First-principles data

Crystal; Theory; Remark; Log10 of the compensating charge per cm³
WSe2, doped with 10^20.3 cm⁻³ Nb, grown at 480 °C with anion share 0.7; VASP (PBEsol with hybrid band edges); an upper limit; 12
SnS doped to 10^17.6 cm⁻³ with sodium and grown at 250 °C with the anion chemical potential a fraction 1 of the way from the anion-poor to the anion-rich limit; HSE (33% exact exchange) defect energies in mass action; an upper limit; 12
WS2 doped to 10^20.5 cm⁻³ with niobium and grown at 1100 °C with the anion chemical potential a fraction 0.85 of the way from the anion-poor to the anion-rich limit; our DFT code (r²SCAN); an upper limit; 12
CuBr doped to 10^20.5 cm⁻³ with lithium and grown at 100 °C with the anion chemical potential a fraction 1 of the way from the anion-poor to the anion-rich limit; HSE (33% exact exchange) defect energies in mass action; an upper limit; 12
MoSe2 doped to 10^20 cm⁻³ with niobium and grown at 1100 °C with the anion chemical potential a fraction 0.7 of the way from the anion-poor to the anion-rich limit; HSE06 defect energies with mass action; an upper limit; 12
Cu2O doped to 10^15.2 cm⁻³ with nitrogen and grown at 450 °C with the anion chemical potential a fraction 1 of the way from the anion-poor to the anion-rich limit; VASP (PBEsol); -; 12.69
Al-doped 4H-SiC (10^17.7 cm⁻³) grown at 1300 °C with an anion share of 0.8; HSE06 defect energies in mass action; an upper limit; 12
magnesium-doped GaAs containing 40 mol% AlAs, with a dopant concentration of 10^15.5 cm⁻³, grown at 550 °C and anion share 0.42; VASP (PBEsol with hybrid band edges); an upper limit; 12